Task: estimate the PBEsol (partly with r2SCAN force constants) + T-matrix and Boltzmann transport result for a P interstitial defect in ZB gallium monoarsenide (q = -1, defect density 1×10²⁰ cm⁻³, RTA at 300 K, without phonon-carrier scattering) (remark: the same calculation in r2SCAN missed its lab check on dopants that give free carriers; the defect's scattering is probably a little low; from a small supercell, whose images affect the defect strongly).
Answer: phonon frequency (below which 50% of the heat is carried) 1.2 THz and phonon mean free path (below which 50% of the heat is carried) 80 nm